DFT results

Crystal, Symmetry, Theory, Theoretical band gap [eV]
Ba2Al2Se5, C2/c, r²SCAN, 3.09
In₂IrO₆, P4₂/mnm, HSE, 1.19